Calculated properties

With PET-OMat-S (machine-learned potential), we obtain for Pt₁₂Si₃Ge (P4̄2m, no. 111) (remark: doubtful: the cell and its end members may not have kept one structure) an energy of mixing from Pt3Ge and Pt3Si in the I4/mcm structure of 1.764 meV/atom.